At the r²SCAN+D4 level, WNbSeS₃ (Pm) shows a mass per unit volume of 6.39 g/cc, a ΔE vs. competing phases of 26 meV atom⁻¹ and a DOS at the Fermi level of 0.37 per eV per atom.